Calculated properties

| formula | case | method | remark | segregation energy for the energetically preferred site, interstitial solute in bulk TiN as reference (negative = stable segregation) [eV] |
|---|---|---|---|---|
| interstitial Cu at the Σ3 (111)[1-10] symmetric tilt grain boundary in rock-salt TiN | one solute atom per 0.70 nm² | RPBE | not checked against measurements | -0.12 |